Compound & System & Theory & Remark & Result \\
\hline
clean NiAl(110) surface & surface Ni atom (bonded to 6 Al and 4 Ni, and to N of the adsorbate; 0.2 Å below the adsorbate-free surface's top heavy atom) beside intact adsorbed Co(CO)3(NO), coverage 1.08 per nm² & PBEsol ΔSCF on r2SCAN+rVV10 geometries & its lab check passed, but had no case like this & Ni 2p3/2 BE (vs. E_F, one-point calibration to experiment) 853.02 eV; Ni 2p3/2 core-level shift with respect to the substrate line 0.15 eV \\
bare NiSi(010), in the setting Pnma, whose b is the shortest axis & surface Ni atom (bonded to 4 Si, and to C and Ni of the adsorbate; 0.3 Å above the adsorbate-free surface's top heavy atom) beside reacted Ni(CO)4 (split into C3NiO3 (on Ni and Si) and CO (on Ni)), coverage 0.89 per nm² & r2SCAN ΔSCF on r2SCAN+rVV10 geometries & its lab check passed, but had no case like this; the thin slab distorts; the surface is metastable, as it has a lower form; its calibration, in a metal, may not carry over; other products may be lower & Ni 2p3/2 BE (vs. E_F, one-point calibration to experiment) 853.53 eV \\